Q: What does r2SCAN ΔSCF on r2SCAN+rVV10 geometries give for a Ge atom (in Cl3Ge; bonded to 3 Cl, and to O of the surface) of reacted GeCl4 (split into Cl3Ge (on O and Zr) and Cl (on Zr)) on pristine monoclinic ZrO2(-111) (coverage 0.75 × 10¹⁴ cm⁻²) (remark: not checked against measurements; a 3p hole stands in for the 3d one; other products may be lower)?
A: The core-level Ge 3d5/2 binding-energy shift (relative to Ge bonded to 4 Cl in gaseous GeCl4) is -1.36 eV, the initial-state part of the Ge 3d5/2 shift (relative to Ge bonded to 4 Cl in gaseous GeCl4) is -0.13 eV and the final-state (screening) part of the Ge 3d5/2 shift (relative to Ge bonded to 4 Cl in gaseous GeCl4) is -1.23 eV.